Computed values

SnGeSeTe in P21/m, two-dimensional crystal, layer count 1 by rev-vdW-DF2 -> ⟨dNN⟩ 2.720 angstrom, height difference Δz between the highest and lowest atoms 2.778 angstrom, a 4.202 angstrom, lattice constant b 4.660 angstrom
CuSc in Cmcm, (010) slab, 14.8 Å thick film by PBEsol -> ⟨dNN⟩ 2.645 angstrom, geometric slab thickness excluding atomic radii 12.52 angstrom, minimum distance between any two atoms 2.613 angstrom
TiPtSi2 in Pmn21, (100) surface, 4.0 Å film by PBE -> ⟨dNN⟩ 2.463 angstrom, geometric slab thickness excluding atomic radii 2.292 angstrom, minimum distance between any two atoms 2.425 angstrom
tetragonal BaFe2As2 in I4/mmm, (101) surface, 3.8 Å film by PBE (remark: doubtful) -> ⟨dNN⟩ 2.464 angstrom, geometric slab thickness excluding atomic radii 3.096 angstrom, minimum distance between any two atoms 2.267 angstrom